WTiO4 in No. 119, N substituting for O (N(O)) (next to 2 Ti and 1 W), 25% N | TM | density of states within about 0.4 eV of the Fermi level 0.368 states/eV per atom
Fe2Pd7 in Fmmm, (001) surface, 11.6 Å film | PBEsol | density of states within about 0.2 eV of the Fermi level 0.810 states/eV per atom | spin polarisation near the Fermi level -43.57 % | largest spin moment on one atom 3.404 μB
HfTi7Al2N6 in No. 156, C substituting for N (C(N)) (site 2 of 6), 16.7% C | HSE06 | calculated gap between filled and empty levels 0.000 eV
Ti2TaNbN4 in No. 139, (100) face, 4.3 Å film | MACE-MPA-0 (machine-learned potential) | surface energy 1.3 J/m²
cubic antiperovskite Ca3GeO in Pm-3m, S substituting for O, 1 in 8 | HSE06 | substitution energy 3.5 eV
Au2Al in No. 36, neutral Au vacancy (V(Au)) (9-fold site), 36-atom cell | PBEsol | density of states within about 0.4 eV of the Fermi level 0.295 states/eV per atom
SnSi3C2Ge2 in No. 42, (110) face, 9.8 Å film | HSE06 (remark: doubtful: it includes the strain energy of another functional's geometry) | surface energy 0.8 J/m²
MgCu2SiSe4 in Pmn21, B substituting for Cu, 1 in 8 | PBEsol | substitution energy 2.8 eV
Zr2Se in No. 194, Te substituting for Se (Te(Se)), 1 in 8 | MS-B86bl (remark: doubtful: it includes the strain energy of another functional's geometry) | substitution energy 1.2 eV
SrTi2Nb2O6 in P4/mmm, neutral Nb vacancy, 33-atom cell, from the pure elements | HSE06 (remark: doubtful: it includes the strain energy of another functional's geometry) | formation energy 2.2 eV
CaPdAlSi2 in No. 119, Ga substituting for Si (Ga(Si)), 1 in 18 | AM05 (remark: doubtful: it includes the strain energy of another functional's geometry) | substitution energy 0.1 eV
SrAuSi in P-6m2, Li substituting for Au, 1 in 8 | HSE06 | substitution energy 1.3 eV
Cs2SiH2F4 in No. 12, (010) face, 8.8 Å film | PBEsol | surface energy 0.4 J/m²
La6Ag3Au in No. 38 | PBEsol | formation energy -0.3 eV per atom
Y6PdCu5 in Cmmm, (010) surface, 14.6 Å film | BEEF-vdW | calculated band gap 0.0 eV
BaAgF6 in No. 166 | r2SCAN | volume 15 Å³ per atom
BaLaCuO4 in I4mm, Zn substituting for Cu, 1 in 5 | PBEsol (remark: doubtful: the average over energy may be far from the value at the Fermi level itself, and can even change the other way) | density of states within about 0.4 eV of the Fermi level 0.266 states/eV per atom
Nb5V in C2/m, (110) surface, 9.2 Å film | LDA | density of states within about 0.2 eV of the Fermi level 1.414 states/eV per atom
orthorhombic CuGeO3 in No. 51, Ag substituting for Ge (Ag(Ge)), 1 in 8 | r²SCAN+D3(BJ) (remark: not the ground state) | lattice constant a 8.172 Å | lattice constant b 2.943 Å | lattice constant c 4.833 Å | mean distance from the doped site to its 4 nearest neighbours 2.111 Å | change in volume per atom -0.985 %
HfNbIn in No. 107, (110) face, 17.5 Å film | HSE06 | work function 4.5 eV
Pd5Cu2Sb in No. 69, neutral antisite Sb on the Cu sublattice (Sb(Cu)) (site 1 of 2), 32-atom cell | r2SCAN | mean outward shift of the defect site's first shell of neighbours 0.061 Å | largest shift of a host atom 0.114 Å
Sc3IrRh2Sn3 in No. 189 | PBEsol | bulk modulus 131 GPa
Ag4SnSb in No. 123, (101) face, 13.6 Å film | PBEsol (remark: doubtful) | density of states within about 0.2 eV of the Fermi level 0.353 states/eV per atom
CaAg2S2 in No. 164 | PBEsol | formation energy -0.9 eV per atom